Simulation summary

1. Nb₂VW (Fm3̄m): PET-OMat-S (machine-learned potential) (remark: without LO-TO splitting) highest phonon wavenumber at q = 0 (without LO–TO splitting) 238 1/cm
2. Ir2CdAl (P4/mmm), on the lattice of Ir2ZnAl: r²SCAN (remark: without LO-TO splitting) highest phonon wavenumber at q = 0 (without LO–TO splitting) 412 1/cm
3. ordered In₀.₂₅Ga₀.₇₅Te₀.₅S₀.₅ (P3m1), at 1.5 GPa: rVV10 (remark: without LO-TO splitting) highest phonon wavenumber at q = 0 (without LO–TO splitting) 286 1/cm
4. Cd₄S₃Se₂Sr (Immm): PET-OMAD-S (machine-learned potential) (remark: without LO-TO splitting) highest phonon wavenumber at q = 0 (without LO–TO splitting) 295 1/cm
5. In2Al2PAs3 (P-4m2), +1% biaxial strain in the (110) plane: PBEsol+D4 (remark: without LO-TO splitting) highest phonon wavenumber at q = 0 (without LO–TO splitting) 371 1/cm
6. AuCu (Pmma): EAM (force field) (remark: without LO-TO splitting) highest phonon wavenumber at q = 0 (without LO–TO splitting) 188 1/cm
7. AgInS₃Zn (Cm): r²SCAN (remark: without LO-TO splitting) highest phonon wavenumber at q = 0 (without LO–TO splitting) 349 1/cm
8. ordered Si₀.₁Ge₀.₉ (I4̄m2), -1.6% uniaxial strain parallel to [110]: DFT-LDA (remark: without LO-TO splitting) highest phonon wavenumber at q = 0 (without LO–TO splitting) 404 1/cm
9. ordered Mg₀.₅Zn₀.₅Te (P4̄m2), +1.5% biaxial strain in (100), no Poisson relaxation: GGA-PBEsol (remark: without LO-TO splitting) highest phonon wavenumber at q = 0 (without LO–TO splitting) 265 1/cm
10. Rh2Sn3Pb (Fmm2): PET-MAD-S 1.6 (machine-learned potential) (remark: without LO-TO splitting) highest phonon wavenumber at q = 0 (without LO–TO splitting) 190 1/cm
11. ordered Hf₀.₅Zr₀.₅TiSi (Cm): GGA-PBEsol (remark: without LO-TO splitting) highest phonon wavenumber at q = 0 (without LO–TO splitting) 397 1/cm
12. Br₆KNaTe (P312), -0.5% uniaxial strain parallel to [112̄0]: GGA-PBEsol (remark: without LO-TO splitting) highest phonon wavenumber at q = 0 (without LO–TO splitting) 199 1/cm
13. CuLa₂Pt (Amm2), -3.6% biaxial strain in (100), no Poisson relaxation: HSE (remark: without LO-TO splitting) highest phonon wavenumber at q = 0 (without LO–TO splitting) 155 1/cm
14. Ag2HgGeSe2Te2 (Fmm2), +1.5% uniaxial strain along [100]: GGA-PBEsol (remark: without LO-TO splitting) highest phonon wavenumber at q = 0 (without LO–TO splitting) 234 1/cm
15. InN₈Sc₆Y (Cmmm): r²SCAN (remark: without LO-TO splitting) highest phonon wavenumber at q = 0 (without LO–TO splitting) 661 1/cm
16. AgAuIn₂ (I4mm): PET-OMAD-S (machine-learned potential) (remark: without LO-TO splitting) highest phonon wavenumber at q = 0 (without LO–TO splitting) 171 1/cm
17. CrGa₂S₄ (P3̄m1), biaxial ε∥ = +0.75%, (0001) plane: r²SCAN+rVV10 (remark: without LO-TO splitting) highest phonon wavenumber at q = 0 (without LO–TO splitting) 379 1/cm
18. As₃Ga₇P₃Sb (R3m): GGA-PBEsol (remark: without LO-TO splitting) highest phonon wavenumber at q = 0 (without LO–TO splitting) 363 1/cm
19. Sr3In2O6 (I4/mmm): SevenNet-0 (machine-learned potential) (remark: without LO-TO splitting) highest phonon wavenumber at q = 0 (without LO–TO splitting) 574 1/cm
20. Cd4S3Se (I4/mmm), -1% uniaxial strain along [100]: MACE-MPA-0 (machine-learned potential) (remark: without LO-TO splitting) highest phonon wavenumber at q = 0 (without LO–TO splitting) 231 1/cm
21. CuPtSr (P6̄m2): GGA-PBEsol (remark: without LO-TO splitting) highest phonon wavenumber at q = 0 (without LO–TO splitting) 221 1/cm
22. Co5Al2 (R-3m): r²SCAN (remark: doubtful; without LO-TO splitting) highest phonon wavenumber at q = 0 (without LO–TO splitting) 388 1/cm
23. BeO₄Zn₃ (I4̄2m): GGA-PBEsol (remark: without LO-TO splitting) highest phonon wavenumber at q = 0 (without LO–TO splitting) 671 1/cm
24. Cu₂NiSc₃ (Cmmm), at 6 GPa: CHGNet 0.3.0 (machine-learned potential) (remark: without LO-TO splitting) highest phonon wavenumber at q = 0 (without LO–TO splitting) 203 1/cm